DFT results

bare monoclinic HfO2(-111), ordered monolayer of the thiol C12H23F3S (R-SH → RS* + H*, R = 12,12,12-trifluorododecyl, H* on a surface anion), 4.58 molecules per nm², 2 per cell; optB88-vdW on rev-vdW-DF2 geometries (remark: this kind of calculation missed its lab check; such changes were mostly too negative; protons moved, so the layer isn't quite the equation's product); change in work function on coating (the step in the vacuum level, with no band bending) 1.71 eV
adsorbate-free Ta(110) surface, ordered monolayer of the thiol C6H6S (R-SH → RS* + ½ H2, R = phenyl), 5.21 molecules per nm², 2 per cell; rev-vdW-DF2 (remark: this kind of calculation missed its lab check; such changes were mostly too negative); change in work function on coating -2.19 eV
bare anatase TiO2(101), ordered monolayer of the carboxylic acid C11H5F17O2 (R-COOH → RCOO* + H*, R = 1H,1H,2H,2H-perfluorodecyl, H* on a surface anion), 2.07 molecules per nm², 2 per cell; r²SCAN+rVV10 on rev-vdW-DF2 geometries (remark: this kind of calculation missed its lab check; such changes were mostly too negative); change in work function on coating (the step in the vacuum level, with no band bending) -0.45 eV
adsorbate-free Mo(110) surface, ordered monolayer of the alkyne C20H38 (R-C≡CH → RCC* + ½ H2, R = octadecyl), 4.77 molecules per nm², 1 per cell; r²SCAN+rVV10 on rev-vdW-DF2 geometries (remark: this kind of calculation missed its lab check; such changes were mostly too negative); change in work function on coating -0.88 eV